Simulation summary

We ran DFT (LDA) on a neutral missing nitrogen atom (site 1 of 7) in Al8N7P in Cm, no. 8 (32-atom supercell, elemental reference states) (remark: doubtful: it includes the strain energy of another functional's geometry) and found that its formation energy is 5.73 eV. We ran DFT-r2SCAN on a neutral Ge vacancy in CaAuAl4Ge2 in R-3m (32-atom cell, from the pure elements) and found that its formation energy is 2.19 eV. When a neutral missing hafnium atom (14-fold site) in Hf6Zr2Mn in P-62m, no. 189 (27-atom supercell, elemental reference states) is calculated with r2SCAN+SOC (remark: doubtful: it includes the strain energy of another functional's geometry), the formation energy is 2.75 eV. We ran LAK on a neutral Ru vacancy (4-fold site) in V2Ru3 in I4/mmm (25-atom cell, V-rich) (remark: doubtful: it includes the strain energy of another functional's geometry) and found that its formation energy is 0.76 eV. When a neutral Al vacancy (site 3 of 6) in PtNiCu2Al6 in P3m1 (30-atom cell, from the pure elements) is calculated with DFT-PBEsol, the formation energy is 1.74 eV. We ran PET-MAD-S 1.6 (machine-learned potential) on a neutral missing aluminum atom (site 2 of 2) in In5Al3As8 in P222, no. 16 (32-atom supercell, elemental reference states) and found that its formation energy is 4.12 eV. When a neutral native magnesium interstitial in MgCd2HgTe4 in Pm, no. 6 (32-atom supercell, elemental reference states) is calculated with DFT-r2SCAN, the formation energy is -0.49 eV. We ran DFT-PBEsol on a neutral interstitial argon atom in BaNb5O8 in P4/m, no. 83 (28-atom supercell, elemental reference states) and found that its formation energy is 6.59 eV.